We ran r²SCAN+D3(BJ) on a (100)-oriented surface of ordered Ga0.8Al0.2P (space group Imm2, No. 44) (7.8 Å film) and found that its valence band maximum below the vacuum level is 5.67 eV.
When a (100)-oriented surface of Pb3SSeTe (space group I4mm, No. 107) (4.4 Å film) is calculated with GGA-PBEsol, the surface formation energy is 0.22 J m⁻².
When a (010)-oriented surface of Rb3Cs3Cl3IBr2 (space group Cmm2, No. 35) (8.7 Å film) is calculated with GGA-PBE, the computed energy gap is 4.22 eV.
When a (001)-oriented surface of PtMo (space group Pmma, No. 51) (19.6 Å film) is calculated with LDA, the work function is 5.45 eV.
We ran GGA-PBEsol on an isolated sheet of W2MoReS8 and found that its work function is 4.27 eV.
When Ti3GeO8 (space group P3m1, No. 156) is calculated with GGA-PBEsol, the theoretical density is 2.035 g/cm3, the mean NN distance is 1.776 Å, the unit-cell parameter a is 5.830 Å, the c lattice constant is 9.541 Å and the average distance d_avg from Ti to the 4 nearest atoms is 1.801 Å.
When a (110)-oriented surface of chalcopyrite AISe (10.7 Å film) is calculated with r²SCAN, the computed lowest direct bandgap is 1.330 eV. Experiment gives bulk AgInSe2 (I-42d) a band gap of 1.18 eV.
When the (11-20) surface of Cd2Hg2SeTe3 (space group R3m) (6.9 Å film) is calculated with PBE+D3(BJ) (remark: doubtful: it includes the strain energy of another functional's geometry), the surface formation energy is 0.34 J m⁻².